{"compound": "tetragonal Sr2ScNbO6", "space_group": "P4/mmm", "method": "DFT-PBEsol", "remark": "doubtful", "mean electron effective mass [electron masses]": 0.43}
{"compound": "orthorhombic BaSrRu2O6", "space_group": "Imm2", "system": "-1% biaxial strain parallel to (001)", "method": "WC", "net magnetic moment [μB per atom]": 0.3}